compound & symmetry & system & functional & remark & result \\
\hline
amorphous InGaZnO$_{4}$ quenched at 3 K/ps & - & O atom (neighbours In at 2.10 Å (which has 5 O), In at 2.14 Å (6 O), In at 2.15 Å (6 O); 2.76 Å from the defect) at an O vacancy holding one H (charge +1; as H on metal; the missing O was bonded to 2 In and 1 Ga; nearest metals Ga at 1.9 Å, In at 2.0 Å, In at 2.4 Å, Ga at 3.3 Å and Zn at 3.4 Å) & r2SCAN ΔSCF & not checked against measurements; a learned potential made the glass; without the cell's charged background, about 0.2 eV higher per unit of positive charge & core-level O 1s binding-energy shift (relative to its element's mean in the defect-free film) -0.45 eV \\
clean (110) facet of Mo & - & reaction MoO2Cl2 → MoO2Cl* + Cl* at a full inhibitor layer of methanethiol (bound by MeSH → CH3S* + ½ H2; 7.8 per nm²), 1.54 nm² supercell & r2SCAN+rVV10 & an inhibitor lifts off the surface, over an unknown barrier; an unconfirmed saddle; includes a rearrangement of the surface; the inhibitors move aside, over an unknown barrier & reacting Mo-Cl distance at the transition state (shorter of two) 3.09 Å; reacting Mo-Cl distance at the transition state (longer of two) 3.60 Å \\
the gas-phase dissociative ionization e⁻ + SiH(NH2)3 → SiH(NH2)2 + NH2⁺ + 2 e⁻ & - & - & B2GP-PLYP-D3(BJ)//ωB97X-D3(BJ) & not checked against measurements & thermochemical threshold energy at 0 K 15.76 eV \\
bare Cu(111) & - & ordered monolayer of the carboxylic acid C11H5F17O2 (R-COOH → RCOO* + ½ H2, R = 1H,1H,2H,2H-perfluorodecyl) & rev-vdW-DF2 & this kind of calculation missed its lab check & packing density with the lowest energy per molecule (out of 2.6, 3.04 and 3.64) 3.64 molecules/nm² \\
YAG (Y$_{3}$Al$_{5}$O$_{12}$) & - & Ni$_\text{Al}$ defect, at the 16a Wyckoff position, CN = 6 (O), d$_{avg}$ = 1.92 Å, Δμ$_{i}$ = 0 for all exchanged species, referenced to the pure elements & r2SCAN with HSE06 band edges & not checked against measurements & formation energy with Fermi level in mid gap 5.76 eV; most stable charge with Fermi level in mid gap -1 e \\
scission of a ring bond in cyclo[CCH(O)CH$_{2}$CH$_{2}$CCHCH$_{2}$CH]*, yielding CCHCH$_{2}$CHCCH$_{2}$CH$_{2}$CHO*, on Ru(0001) & - & - & r2SCAN+rVV10//rev-vdW-DF2 & the same calculation in rev-vdW-DF2 missed its lab check & activation barrier from the adsorbed reactant 0.42 eV \\
MgNiGe & #62 & (101)-oriented single crystal, current in the (101) plane at 90° to [010], completely diffuse boundary scattering at the surfaces & r2SCAN + a Boltzmann size-effect model & not checked against measurements; its bulk resistivity comes from a calculation that missed its lab check & square-wire resistivity at 295 K (5 nm wide) 69.4 μΩ cm; square-wire resistivity at 295 K (10 nm wide) 46.1 μΩ cm; square-wire resistivity at 295 K (20 nm wide) 34.3 μΩ cm \\
zinc-blende GaP & - & (V$_\text{P}$–V$_\text{Ga}$) defect complex, charge +2, spin 1, about Cs symmetry, nucleus: Ga with 4 P at 2.35 to 2.37 Å, 2.35 Å from the atom with the most spin & DD-PBE0 on HSE06 geometries & - & net spin on the atom (in its Voronoi cell) 0.007 electrons \\
non-crystalline In–Ga–Zn oxide with [In]:[Ga]:[Zn] = 3:1:2 & - & In atom (neighbours O at 2.15, 2.16, 2.20, 2.26 and 2.27 Å; H at 1.78 Å; nearest metal Ga at 3.13 Å; 1.78 Å from the defect) at interstitial H (charge -1; as H on metal; nearest metals In at 1.8 Å, Zn at 1.8 Å, In at 2.8 Å, Zn at 2.8 Å and Zn at 3.0 Å) & LAK ΔSCF on r2SCAN geometries & not checked against measurements; a learned potential made the glass; usually not the lowest form at this charge; includes a lasting rearrangement of the glass; without the cell's charged background, about 0.2 eV higher per unit of positive charge & core-level In 3d binding-energy shift (relative to its element's mean in the defect-free film) -0.20 eV \\
P atom occupying an W site in amorphous W$_{2}$N & - & site-averaged & PBEsol on r2SCAN geometries & not checked against measurements; a learned potential made the glass; some hops differ from the host atom's; some hops end in hardly any well; only 2 sites gave a value; sites were chosen for an easy hop of the host's atom & activation energy of the vacancy hop relative to W's own (barrier difference less binding) -1.33 eV \\
gaseous AlMe2(NH2)⁺ & - & doublet, cation of: amidodimethylaluminium & ωB97X-D3(BJ) & - & Al-C distance (center to ligand) 1.924 Å; Al-N distance 1.964 Å; C-Al-C angle 144 degrees; C-Al-N angle 108 degrees \\
polar orthorhombic (Pca21) HfO2 with Al on 12.5% of the cation sites and compensating vacancies on 3.12% of the O sites & - & (001) film at -2% biaxial strain, one quasi-random Hf28Al4O62 cell, single domain, axis 1 the long one and 3 along the polarization as counted from fluorite & r2SCAN+rVV10 & not checked against measurements; a more distorted form of the stress-free polar phase is lower & piezoelectric constant d33,f of a clamped film (along its normal) -4.43 pm/V \\
Si(100)-(2×1), with one H on each dimer atom & - & In atom (bonded to H and 3 Cl) of intact adsorbed InCl3, coverage 0.85 per nm² & PBEsol ΔSCF on r2SCAN+rVV10 geometries & not checked against measurements; at best metastable, as a reacted form is lower; less sure, as electrons probably drifted into a level that the hole pulls down & core-level In 3d5/2 binding-energy shift (relative to In bonded to 3 Cl in gaseous InCl3) -2.82 eV \\
layered hexagonal (held flat) Al0.75Sc0.25N with Y on 8.33% of the cation sites & - & clamped to the wurtzite phase's (0001) plane at 0% biaxial strain, one quasi-random Al32Sc12Y4N48 cell & r2SCAN+rVV10 & not checked against measurements & energy relative to the wurtzite film 274.9 meV per formula unit \\
CH$_{3}$CH$_{2}$CH$_{2}$CH(ads) → CH$_{3}$CH$_{2}$CH$_{2}$C(ads) + H(ads) on the Rh(211) surface & - & - & harmonic transition-state theory on optB88-vdW//rev-vdW-DF2 & the same calculation in rev-vdW-DF2 missed its lab check on barriers & log10 of the forward rate constant in s⁻¹ (200 °C) 10.0; log10 of the forward rate constant in s⁻¹ (300 °C) 10.4; log10 of the forward rate constant in s⁻¹ (400 °C) 10.7; log10 of the backward rate constant in s⁻¹ (300 °C, per site at unit coverages) 6.1 \\
4H-SiC & P63mc & N on C's site, 4H polytype, charge +1, on the C site with 4 Si at 1.88 to 1.90 Å, atom: C with 4 Si at 1.86 to 1.91 Å, 3.1 Å from the defect & r²SCAN & - & Bader charge of C (ground state) -2.73 e; change in the Bader charge of C (from the perfect crystal) 0.00 e \\
B-doped wurtzite AlN with B on 16.7% of cation sites & - & (0001) film, +2% biaxial strain, one Al$_{40}$B$_{8}$N$_{48}$ SQS, lowest-barrier unconstrained switching path found, 48 f.u. & HSE06 on r2SCAN+rVV10 geometries & - & calculated band gap (at the transition state) 5.1 eV \\
a-SiO$_{2}$ (4.1 OH/nm²) & - & reaction O-H* + HfCp(NMe2)3 → O-Hf(C5H5)(NMe2)2* + HNMe2 (HfCp(NMe2)3 = (cyclopentadienyl)tris(dimethylamido)hafnium) at a full inhibitor layer of pivalic acid (bound by tBuCOOH + OH* → C5H9O2* + H2O; 2.8 per nm²), less one molecule per cell,, 1.45 nm² supercell & r2SCAN+rVV10 & not checked against measurements; one patch of a glass that a learned potential made; the slab has a lower form & reaction energy (from the separated reactants to the adsorbed products) -0.40 eV \\
ferroelectric orthorhombic HfO$_{2}$ & - & (V$_\text{O}$–V$_\text{O}$) defect complex, +1 charge state, spin-1/2, at O sites with 3 and 4 Hf neighbors at average distances of 2.10 and 2.18 Å respectively, near-C1 symmetry & DD-PBE0 on HSE06 geometries & the electron may be partly the host's own & net spin on all the Hf atoms 0.68 electrons; net spin on all the O atoms 0.32 electrons \\
(001)-oriented SnF$_{4}$ surface & - & reaction SnCl2* + F* + SiCl4(g) → SnCl3* + SiFCl3(g) at a top Sn atom (originally bonded to 6 F), 1.65 nm² surface cell & rev-vdW-DF2//r2SCAN+rVV10 & not checked against measurements; a state may be metastable & reaction energy of the ligand's uptake -0.13 eV \\
scission of surface-bound COOH into surface-bound CO and OH on the Co/Si termination of CoSi$_{2}$(110) & - & - & rev-vdW-DF2 & not checked against measurements & reaction energy (each species adsorbed separately) -1.11 eV \\
a free-standing (111) film of 5 cation layers cut from cubic P-43m ZrO2 & - & with 1 HF taken up on each face per 45 Å² cell & r2SCAN+rVV10 & not checked against measurements; the film left that phase as it relaxed, and what it became depends on the search & mean cation Bader charge in cation layer 1 (counted from the surface, mean of both faces) 2.68 e; mean cation Bader charge in cation layer 2 (counted from the surface, mean of both faces) 2.69 e; mean cation Bader charge in cation layer 3 (counted from the surface, mean of both faces) 2.69 e \\
zincite (ZnO) & - & (H$_\text{i}$–Cu$_\text{Zn}$) defect complex, charge +1, spin 1/2, about Cs symmetry, nucleus: Cu with 3 O at 1.84 to 1.90 Å and 1 H at 1.99 Å, part of the defect and with the most spin & HSE & transition-metal guests' couplings missed their lab check; much of the isotropic part may be the PAW potential's error; the orbital term is left out, and may be large & principal ⁶³Cu hyperfine value (smallest in size) 14.1 MHz; principal ⁶³Cu hyperfine value (middle in size) 86.1 MHz; principal ⁶³Cu hyperfine value (largest in size) -744 MHz; core-polarization part of the isotropic ⁶³Cu hyperfine coupling -213 MHz \\
rutile-structured TiO$_{2}$ with 4 aluminum substituted for titanium and 2 missing oxygen atoms per 12 formula units & - & lowest arrangement found, stress-free, space group Pmma, the ideal rutile cell's axes a ≤ b, single domain at 0 K and fixed strain & LDA & the same calculation in r2SCAN+rVV10 missed its lab check; undoped rutile TiO2 comes out much too soft & mean static permittivity 28.4; static permittivity along a 21.5; static permittivity along b 21.5; static permittivity along c 42.3 \\
the aqueous cleavage of the Mo-O bond of MoO2(OH)-OMoO2OH (a cluster model of MoO3) by H2O2 (keeping its O-O bond) & - & 3 further explicit waters, etchant at 1 mol/L, a path on which the metal first binds the new group & LC-ωPBE-D3(BJ)/SMD//B3LYP-D4 & this method missed its lab check; the change with temperature is unreliable; the metal has fewer neighbors than in many solids, so may react far more easily than its film; the metal may hold too few waters; ωB97M-V's barriers on metals are below measured ones; forms with a further bridge, which can be much lower, were left out & log10 of the Eyring rate per bond in s⁻¹ (80 °C, 1 mol/L of etchant) 3.2 \\
gas-phase dissociative ionization e⁻ + PHEt → PEt + H⁺ + 2 e⁻ & - & - & B2GP-PLYP-D3(BJ)//ωB97X-D3(BJ) & not checked against measurements & thermochemical threshold energy at 0 K 16.71 eV \\
perovskite-type SrHfO$_{3}$ with 1 Mg on the Hf sublattice and 1 vacancy on the O sublattice per 8 formula units & - & lowest-energy config. found, stress = 0, SG P1, pseudocubic a ≤ b ≤ c, single domain, 0 K, const. strain & GGA-PBEsol & the same calculation in r2SCAN+rVV10 missed its lab check & mean static permittivity 26.4; static permittivity along a 25.0; static permittivity along b 29.3; static permittivity along c 24.7 \\
polar o-Hf$_{0.5}$Zr$_{0.5}$O$_{2}$ with 6.25% of the cations replaced by Sc and 1.56% of the O sites left vacant as compensation & - & (111) film with ε$_{xx}$ = ε$_{yy}$ = -2% in the film plane, one quasirandom Hf$_{15}$Zr$_{15}$Sc$_{2}$O$_{63}$ supercell, monodomain, index 1 for the long axis, index 3 for the polarization direction relative to fluorite & LDA & not checked against measurements & elastic constant C11 433 GPa; elastic constant C22 410 GPa; elastic constant C33 395 GPa; elastic constant C23 147 GPa; elastic constant C13 155 GPa; elastic constant C12 196 GPa \\
indium zinc oxide (amorphous, 5 In per 1 Zn) & - & O atom (bonded to 4 In; 2.85 Å from the defect) at an O vacancy (charge 0; the missing O was bonded to 3 In and 1 Zn; nearest metals In at 1.8 Å, Zn at 2.4 Å, In at 2.6 Å, In at 2.7 Å and In at 3.0 Å) & HSE06 on r2SCAN geometries & such values missed their lab check; a learned potential made the glass; it may ionize in a larger cell & quadrupole coupling C_Q of ¹⁷O -0.73 MHz \\
reaction AlH2(Cp)* → AlH(Cp)* + H* on Al/Ir-terminated IrAl(110) & - & - & harmonic transition-state theory on optB88-vdW//rev-vdW-DF2 & the same calculation in rev-vdW-DF2 missed its lab check on barriers; the saddle has no imaginary mode on a rigid slab & log10 of the backward rate constant in s⁻¹ (300 °C, per site at unit coverages) 10.4; log10 of the reaction probability per collision from the gas (300 °C) 0.0 \\
gaseous Pd(CO) & - & name: carbonylpalladium & ωB97X-D3(BJ) & - & zero-point energy 0.195 eV \\
non-crystalline In–Ga–Zn oxide with [In]:[Ga]:[Zn] = 4:2:3 & - & Ga atom (bonded to 5 O; 3.76 Å from the defect) at interstitial H (charge -1; as H on metal; nearest metals In at 1.9 Å, In at 1.9 Å, Zn at 3.5 Å, Zn at 3.5 Å and In at 3.6 Å) & r²SCAN & such values missed their lab check; a learned potential made the glass; usually not the lowest form at this charge; includes a lasting rearrangement of the glass & quadrupole coupling C_Q of ⁷¹Ga 13.8 MHz; field-gradient asymmetry η 0.77 \\